DFT results

## Ba6N2BiAs (space group No. 225)
hybrid DFT (HSE06) results
computed bandgap energy: 0.7 eV

## LaSr (space group No. 187)
SCAN results
density of states within about 0.2 eV of the Fermi energy: 1.567 states/eV per atom
average Fermi velocity: 2.466 10⁵ m/s

## B2 NiMn (space group Pm-3m), (110) surface, 4.1 Å film
DFT (r2SCAN) results
remark: doubtful: it includes the strain energy of another functional's geometry
surface energy per unit area: 2.0 J/m²

## In5P3Sb2(11-20) (space group No. 160), film thickness 8.7 Å
PBE0 results
electron affinity (EA): 3.4 eV

## AgLaF4(11-20) (space group No. 166), film thickness 6.2 Å
DFT-PBEsol results
electron affinity (EA): 2.8 eV

## NbVN2 (space group Pmma), neutral N vacancy (next to 2 Nb and 4 V), 32-atom cell
DFT-PBE results
average outward movement of the atoms coordinating the defect site: 0.026 angstrom
maximum atomic displacement in the host lattice: 0.063 angstrom

## TaTiGe2Si2(100) (space group No. 5), film thickness 8.5 Å
DFT (r2SCAN) results
surface energy per unit area: 1.7 J/m²

## SnTiS2Se2 (space group No. 10), nanosheet, layer count 2
PBE+D3(BJ) results
workfunction: 5.9 eV

## Zn3Cd2MgO6 (space group No. 6)
PBE+D3(BJ) results
remark: doubtful: it includes the strain energy of another functional's geometry
MgZnO2–CdZnO2 mixing energy (Pm endmembers as reference): 51.52 meV atom⁻¹

## PbS(11-20) (space group No. 186), film thickness 6.2 Å
DFT (r2SCAN) results
electron affinity (EA): 3.8 eV
observed: PbS (Fm-3m): electron affinity = 4.6 eV (300 K)

## GaBP2 (space group No. 160), neutral B vacancy defect, biaxially strained by +1.6% in the (0001) plane ({111} in cubic notation), cell of 28 atoms
DFT-PBE results
average outward movement of the atoms coordinating the defect site: 0.032 angstrom
maximum atomic displacement in the host lattice: 0.536 angstrom

## C, substitutional P impurity in a sheet, 1 of 32 replaced
DFT-PBEsol results
computed largest eigenvalue gap in the neighborhood of the Fermi level: 0.415 eV
computed gap between the highest occupied and lowest unoccupied levels: 0.120 eV